Simulation summary

| Crystal | Case | Functional | Remark | Result |
|---|---|---|---|---|
| Cl₂ on a Si(100)-(2×1) slab whose dimer atoms each carry one H | adsorbed as the whole molecule, 0.85 per square nanometre | r2SCAN+rVV10 | at best metastable, as a reacted form is lower in r2SCAN+rVV10 | deformation energy of the surface 0.01 eV; deformation energy of the adsorbate 0.02 eV; interaction energy of the deformed adsorbate and surface -0.29 eV; nonlocal dispersion term of the adsorption energy -0.15 eV; zero-point energy change on adsorption 0.01 eV; highest harmonic wavenumber of the adsorbate 451 cm-1 |
| ZrCp(NMe2)3 adsorbed on TiN(111), with a full layer of NH in the places of the next N | adsorbed as the whole molecule, 0.68 per square nanometre | r2SCAN+rVV10 | an idealized termination | deformation energy of the surface 0.04 eV; deformation energy of the adsorbate 0.09 eV; interaction energy of the deformed adsorbate and surface -1.01 eV; nonlocal dispersion term of the adsorption energy -0.74 eV |
| clean alpha-phase MoO₃(010) substrate after HfI₄ adsorption | adsorbed as the whole molecule, 0.77 per square nanometre | r2SCAN+rVV10 | the gap nearly closes, so it's sensitive to the cell and method; at best metastable, as a reacted form is lower in r2SCAN+rVV10 | deformation energy of the surface 0.20 eV; deformation energy of the adsorbate 0.57 eV; interaction energy of the deformed adsorbate and surface -1.39 eV; nonlocal dispersion term of the adsorption energy -0.59 eV; zero-point energy change on adsorption 0.01 eV; highest harmonic wavenumber of the adsorbate 208 cm-1 |
| BuNH2 adsorbed on dried amorphous SiO2, with strained, exposed Si and 1.4 free OH per nm² | adsorbed as the whole molecule, 0.69 per square nanometre | r2SCAN+rVV10 | one small patch, and a learned potential made the glass; the surface is metastable, as it has a lower form | deformation energy of the surface 1.02 eV; deformation energy of the adsorbate 0.09 eV; interaction energy of the deformed adsorbate and surface -3.23 eV; nonlocal dispersion term of the adsorption energy -0.38 eV |
| SiMe3(OH) adsorbed on hydroxylated monoclinic HfO2(-111), with 2.3 terminal OH and 2.3 bridging OH per nm² | adsorbed as the whole molecule, 0.76 per square nanometre | r2SCAN+rVV10 | - | deformation energy of the surface 0.34 eV; deformation energy of the adsorbate 0.15 eV; interaction energy of the deformed adsorbate and surface -2.07 eV; nonlocal dispersion term of the adsorption energy -0.40 eV |
| NH3 adsorbed on bare GaN(10-10) | coverage 1.01 per nm², intact | r2SCAN+rVV10 | - | deformation energy of the surface 0.21 eV; deformation energy of the adsorbate 0.04 eV; interaction energy of the deformed adsorbate and surface -1.90 eV; nonlocal dispersion term of the adsorption energy -0.15 eV; zero-point energy change on adsorption 0.12 eV; highest harmonic wavenumber of the adsorbate 3568 cm-1 |
| hexafluorobutadiene adsorbed on Mo(110), with half a layer of O in threefold hollows (2×1) | adsorbed as the whole molecule, 0.89 per square nanometre | r2SCAN+rVV10 | a bond of the surface opens | deformation energy of the surface 0.64 eV; deformation energy of the adsorbate 4.14 eV; interaction energy of the deformed adsorbate and surface -6.04 eV; nonlocal dispersion term of the adsorption energy -0.69 eV |
| Zr(OiPr)4 adsorbed on hydroxylated α-Al2O3(0001), with 15.3 bridging OH per nm² | adsorbed as the whole molecule, 0.73 per square nanometre | r2SCAN+rVV10 | - | deformation energy of the surface 0.43 eV; deformation energy of the adsorbate 0.68 eV; interaction energy of the deformed adsorbate and surface -3.18 eV; nonlocal dispersion term of the adsorption energy -0.99 eV |
| SiPh(OMe)3 adsorbed on Si0.5Ge0.5(100)-(2×1), with one H on each dimer atom | adsorbed as the whole molecule, 0.41 per square nanometre | r2SCAN+rVV10 | one random arrangement of the alloy | deformation energy of the surface 0.01 eV; deformation energy of the adsorbate 0.01 eV; interaction energy of the deformed adsorbate and surface -0.56 eV; nonlocal dispersion term of the adsorption energy -0.45 eV |
| C₂H₆ adsorbed on bare bixbyite-structured In₂O₃(111) | adsorbed as the whole molecule, 0.56 per square nanometre | r2SCAN+rVV10 | - | deformation energy of the surface 0.00 eV; deformation energy of the adsorbate 0.01 eV; interaction energy of the deformed adsorbate and surface -0.45 eV; nonlocal dispersion term of the adsorption energy -0.22 eV |
| 1,3-diisopropyltriazene adsorbed on bare Cu(111) | coverage 0.67 per nm², intact | r2SCAN+rVV10 | - | deformation energy of the surface 0.15 eV; deformation energy of the adsorbate 0.18 eV; interaction energy of the deformed adsorbate and surface -1.87 eV; nonlocal dispersion term of the adsorption energy -0.65 eV |
| atomic H adsorbed on fluorinated monoclinic ZrO2(-111), with 18.0 F per nm² | coverage 0.75 per nm² | r2SCAN+rVV10 | the surface is metastable, as it has a lower form; a bond of the surface opens | deformation energy of the surface 2.06 eV; interaction energy of the deformed adsorbate and surface -3.14 eV; nonlocal dispersion term of the adsorption energy -0.02 eV; zero-point energy change on adsorption 0.27 eV; highest harmonic wavenumber of the adsorbate 2360 cm-1 |
| SiH4 adsorbed on bare GaP(110) | coverage 0.80 per nm², intact | r2SCAN+rVV10 | - | deformation energy of the surface 0.03 eV; deformation energy of the adsorbate 0.02 eV; interaction energy of the deformed adsorbate and surface -0.44 eV; nonlocal dispersion term of the adsorption energy -0.16 eV; zero-point energy change on adsorption 0.04 eV; highest harmonic wavenumber of the adsorbate 2267 cm-1 |
| HfCp2Me2 adsorbed on W(110), with half a layer of O in threefold hollows (2×1) | coverage 0.88 per nm², intact | r2SCAN+rVV10 | at best metastable, as a reacted form is lower in r2SCAN+rVV10 | deformation energy of the surface 0.15 eV; deformation energy of the adsorbate 1.42 eV; interaction energy of the deformed adsorbate and surface -2.91 eV; nonlocal dispersion term of the adsorption energy -0.80 eV |
| SnCl4 adsorbed on bare RuAl(110) | coverage 1.00 per nm², intact | r2SCAN+rVV10 | partly dissociated, with a bond stretched by over 18%; at best metastable, as a reacted form is lower in r2SCAN+rVV10 | deformation energy of the surface 0.22 eV; deformation energy of the adsorbate 3.95 eV; interaction energy of the deformed adsorbate and surface -8.03 eV; nonlocal dispersion term of the adsorption energy -0.61 eV; zero-point energy change on adsorption -0.01 eV; highest harmonic wavenumber of the adsorbate 371 cm-1 |
| atomic Cl adsorbed on bare θ-TaN(0001), ending in Ta | surface coverage 1.12 /nm² | r2SCAN+rVV10 | the surface is metastable, as it has a lower form | deformation energy of the surface 0.13 eV; interaction energy of the deformed adsorbate and surface -5.46 eV; nonlocal dispersion term of the adsorption energy -0.20 eV; zero-point energy change on adsorption 0.04 eV; highest harmonic wavenumber of the adsorbate 301 cm-1 |
| iPrOH adsorbed on Ge(100)-(2×1), with one Cl on each dimer atom | adsorbed as the whole molecule, 0.78 per square nanometre | r2SCAN+rVV10 | - | deformation energy of the surface 0.21 eV; deformation energy of the adsorbate 0.02 eV; interaction energy of the deformed adsorbate and surface -0.64 eV; nonlocal dispersion term of the adsorption energy -0.30 eV |
| GeCl₄ on an otherwise clean Ir(111) surface | adsorbed as the whole molecule, 0.98 per square nanometre | r2SCAN+rVV10 | partly dissociated, with a bond stretched by over 18%; at best metastable, as a reacted form is lower in r2SCAN+rVV10 | deformation energy of the surface 0.18 eV; deformation energy of the adsorbate 3.75 eV; interaction energy of the deformed adsorbate and surface -6.28 eV; nonlocal dispersion term of the adsorption energy -0.75 eV; zero-point energy change on adsorption -0.01 eV; highest harmonic wavenumber of the adsorbate 410 cm-1 |
| TiCl₄ adsorption complex on OH-covered amorphous Ta₂O₅, with 4.7 OH groups/nm² | adsorbed as the whole molecule, 0.79 per square nanometre | r2SCAN+rVV10 | distant slab atoms move, so it may depend on the cell's size; one small patch, and a learned potential made the glass; the surface is metastable, as it has a lower form | deformation energy of the surface 2.14 eV; deformation energy of the adsorbate 2.28 eV; interaction energy of the deformed adsorbate and surface -5.92 eV; nonlocal dispersion term of the adsorption energy -0.56 eV; zero-point energy change on adsorption 0.03 eV; highest harmonic wavenumber of the adsorbate 446 cm-1 |
| ZrCp(NMe2)3 adsorbed on bare anatase TiO2(101) | coverage 0.52 per nm², intact | r2SCAN+rVV10 | - | deformation energy of the surface 1.87 eV; deformation energy of the adsorbate 3.16 eV; interaction energy of the deformed adsorbate and surface -6.83 eV; nonlocal dispersion term of the adsorption energy -1.11 eV |
| CHF₃ on 1 ML H-capped 4H-SiC(0001) (one H atop each top Si) | adsorbed as the whole molecule, 1.02 per square nanometre | r2SCAN+rVV10 | - | deformation energy of the surface 0.00 eV; deformation energy of the adsorbate 0.00 eV; interaction energy of the deformed adsorbate and surface -0.14 eV; nonlocal dispersion term of the adsorption energy -0.11 eV; zero-point energy change on adsorption 0.01 eV; highest harmonic wavenumber of the adsorbate 3095 cm-1 |
| BF₃ adsorbed on an amorphous Si₃N₄ surface carrying 4.3 NH₂ and 4.3 NH groups per nm² | adsorbed as the whole molecule, 0.86 per square nanometre | r2SCAN+rVV10 | one small patch, and a learned potential made the glass; the surface is metastable, as it has a lower form | deformation energy of the surface 0.31 eV; deformation energy of the adsorbate 1.50 eV; interaction energy of the deformed adsorbate and surface -3.47 eV; nonlocal dispersion term of the adsorption energy -0.23 eV; zero-point energy change on adsorption 0.02 eV; highest harmonic wavenumber of the adsorbate 1161 cm-1 |
| OH on an otherwise clean Co(0001) surface | adsorbed as the whole molecule, 1.19 per square nanometre | r2SCAN+rVV10 | - | deformation energy of the surface 0.15 eV; deformation energy of the adsorbate 0.01 eV; interaction energy of the deformed adsorbate and surface -3.94 eV; nonlocal dispersion term of the adsorption energy -0.14 eV; zero-point energy change on adsorption 0.13 eV; highest harmonic wavenumber of the adsorbate 3810 cm-1 |
| AlMe2(OiPr) adsorbed on bare InP(110) | adsorbed as the whole molecule, 0.68 per square nanometre | r2SCAN+rVV10 | - | deformation energy of the surface 0.44 eV; deformation energy of the adsorbate 1.06 eV; interaction energy of the deformed adsorbate and surface -3.45 eV; nonlocal dispersion term of the adsorption energy -0.50 eV |
| SiH4 adsorbed on GaAs(100)-(2×2), ending in As-S pairs | coverage 0.78 per nm², intact | r2SCAN+rVV10 | - | deformation energy of the surface 0.00 eV; deformation energy of the adsorbate 0.00 eV; interaction energy of the deformed adsorbate and surface -0.30 eV; nonlocal dispersion term of the adsorption energy -0.17 eV; zero-point energy change on adsorption 0.03 eV; highest harmonic wavenumber of the adsorbate 2253 cm-1 |
| OH adsorbed on hydroxylated β-Ga2O3(010), with 5.8 terminal OH and 5.8 bridging OH per nm² | coverage 0.73 per nm², intact | r2SCAN+rVV10 | - | deformation energy of the surface 0.41 eV; deformation energy of the adsorbate 0.00 eV; interaction energy of the deformed adsorbate and surface -1.51 eV; nonlocal dispersion term of the adsorption energy -0.14 eV; zero-point energy change on adsorption 0.12 eV; highest harmonic wavenumber of the adsorbate 3508 cm-1 |
| N₂O adsorbed on freestanding monolayer h-BN | adsorbed as the whole molecule, 0.74 per square nanometre | r2SCAN+rVV10 | - | deformation energy of the surface 0.00 eV; deformation energy of the adsorbate 0.00 eV; interaction energy of the deformed adsorbate and surface -0.18 eV; nonlocal dispersion term of the adsorption energy -0.11 eV; zero-point energy change on adsorption 0.01 eV; highest harmonic wavenumber of the adsorbate 2336 cm-1 |
| H₂S adsorbate on the (110) face of fluorinated rutile GeO₂, 5.6 terminal F/nm² and 5.6 bridging F/nm² | adsorbed as the whole molecule, 0.93 per square nanometre | r2SCAN+rVV10 | - | deformation energy of the surface 0.01 eV; deformation energy of the adsorbate 0.00 eV; interaction energy of the deformed adsorbate and surface -0.32 eV; nonlocal dispersion term of the adsorption energy -0.13 eV; zero-point energy change on adsorption 0.04 eV; highest harmonic wavenumber of the adsorbate 2701 cm-1 |
| ZrCp(NMe2)3 adsorbed on a free sheet of graphene | adsorbed as the whole molecule, 0.77 per square nanometre | r2SCAN+rVV10 | - | deformation energy of the surface 0.00 eV; deformation energy of the adsorbate 0.08 eV; interaction energy of the deformed adsorbate and surface -0.77 eV; nonlocal dispersion term of the adsorption energy -0.56 eV |
| AlCl₃ on bare tetragonal rutile SnO₂(110) | adsorbed as the whole molecule, 0.78 per square nanometre | r2SCAN+rVV10 | partly dissociated, with a bond stretched by over 18% | deformation energy of the surface 2.13 eV; deformation energy of the adsorbate 3.64 eV; interaction energy of the deformed adsorbate and surface -9.24 eV; nonlocal dispersion term of the adsorption energy -0.51 eV; zero-point energy change on adsorption 0.04 eV; highest harmonic wavenumber of the adsorbate 605 cm-1 |
| SiMe3(OEt) adsorbed on bare β-Mo2N(001) | coverage 0.69 per nm², intact | r2SCAN+rVV10 | the surface is metastable, as it has a lower form | deformation energy of the surface 0.11 eV; deformation energy of the adsorbate 0.18 eV; interaction energy of the deformed adsorbate and surface -1.64 eV; nonlocal dispersion term of the adsorption energy -0.66 eV |
| H2S adsorbed on bare NiO(100) | coverage 0.73 per nm², intact | r2SCAN+rVV10 | no Hubbard U | deformation energy of the surface 0.08 eV; deformation energy of the adsorbate 0.00 eV; interaction energy of the deformed adsorbate and surface -0.76 eV; nonlocal dispersion term of the adsorption energy -0.18 eV; zero-point energy change on adsorption 0.06 eV; highest harmonic wavenumber of the adsorbate 2664 cm-1 |